Calculated properties

With HSE06, we obtain for ordered RbCuS$_{0.5}$Te$_{0.5}$ (space group Amm2) a length of lattice vector a of 5.194 Å, a b-axis length of 5.310 Å, a c lattice constant of 15.41 Å, a ρ of 3.576 g/cm^3, a mean nearest-neighbour distance of 2.646 Å and a d$_{min}$(Te–first shell) of 2.453 Å.
Calculations on α-molybdic oxide (space group Pnma) ((100) biaxial strain, ε$_∥$ = +1.6%, ε$_⊥$ = 0) with r2SCAN+rVV10 yield a mean nearest-neighbour distance of 1.764 Å, a d$_{min}$(O–first shell) of 1.675 Å and a largest O–ligand distance in the first coordination shell of 1.964 Å.
With rev-vdW-DF2, we obtain for W$_2$HfSe$_8$ (space group P$\bar{3}$m1) an atomic volume of 29 Å³ per atom.
Calculations on Fe$_2$ThSi$_2$ (space group I4/mmm) (-1.2% uniaxial strain parallel to [100]) with PET-OMat-S (machine-learned potential) (remark: without LO-TO splitting) yield a highest optical phonon frequency at Γ of 419 cm-1.